Q: What does RPBE-D3(0) on r2SCAN+rVV10 geometries give for one HCl molecule on free-standing graphene with a ten-atom hole (two fused rings) whose 8 rim atoms each carry one H (remark: r2SCAN+rVV10 missed its lab check on the few such cases measured)?
A: The adsorption energy E_ads in the physisorbed state (negative when bound) is -0.324 eV.

Q: What does ωB97X-D3(BJ) give for the reactant complex of the gas-phase reaction Si(CH3)3(NHSi(CH3)3) + Si(NH2)4 → Si(CH3)3(NH2) + Si(CH3)3(NHSi(NH2)3) (singlet; second reactant: a molecular model of an amino group; surface modeled: silicon nitride)?
A: The Si-N distance (shorter bond that the reaction breaks) is 1.72 Å, the Si-N Mayer bond order (shorter bond that the reaction breaks) is 1.21, the Si-N distance (longer bond that the reaction breaks) is 1.73 Å, the Si-N Mayer bond order (longer bond that the reaction breaks) is 1.05, the Si···N separation for the shorter bond made in the reaction is 3.85 angstrom and the MBO of the shorter Si–N bond formed by the reaction is 0.00.

Task: estimate the r2SCAN+rVV10 result for the reaction H* + H* → H2(g) (recombinative desorption) at two bonded surface atoms (Si-H and C-H) on hydrogen-covered 4H-SiC(112̄0) (cell cross-section 1.07 nm² parallel to the surface).
Answer: ΔZPE‡ -0.16 eV and zero-point energy correction to the reaction energy to the separated products -0.27 eV

Q: What does PBEsol give for BaZrO₃ with the perovskite structure ((111) film, -2% epitaxial strain, P1̄ structure) (remark: not checked against measurements)?
A: The theoretical band gap is 3.24 eV.

Q: What does r2SCAN+rVV10 give for a C atom (bonded to 2 H, C and S) of intact adsorbed BuSH on bare TiN(100) (coverage 0.86 per nm²)?
A: The d(C–H) is 1.09 angstrom, the C–C bond length is 1.52 angstrom, the d(C–S) is 1.83 angstrom and the vertical distance above the highest heavy atom of the adsorbate-free surface is 3.2 angstrom.

Q: What does DD-RSH-CAM give for the C_S defect in wurtzite CdS (P6₃mc, #186)?
A: The triple donor level (+3/+2) above Ev is 0.84 eV, the triple donor level (+3/+2) below Ec is 1.97 eV, the transition level (+2/0) above Ev is 1.20 eV, the transition level (+2/0) below Ec is 1.61 eV, the acceptor level (0/-1) above Ev is 1.68 eV and the acceptor level (0/-1) below Ec is 1.13 eV.

Q: What does transition-state theory on optB88-vdW//r2SCAN+rVV10 give for (cyclopentadienyl)tris(dimethylamido)hafnium adsorbed on a full inhibitor layer of hexafluoroacetylacetone (enol) (bound by Hhfac → C5HO2F6* + ½ H2; 2.5 per nm²) on clean ruthenium (0001) surface (surface cell area 1.57 nm², p = 10 Pa) (remark: not checked against measurements; with estimated vibrations)?
A: The base-10 logarithm of the equilibrium fractional coverage of the intact adsorbate at 250 °C, without reactions is -6.0.

Task: estimate the PBE0-D3(BJ) on r2SCAN+rVV10 geometries result for one H2 molecule in amorphous SiOₓ with x = 1.5 (modelled as Si44O66) (at one cell's lowest site, centred 2.84 Å from the nearest atom of the undisturbed glass, closest contact H to O 2.54 Å) (remark: not checked against measurements; the glass is a bond-switching model).
Answer: binding energy of the dissolved species in the host (free gas as zero, negative if bound) -0.15 eV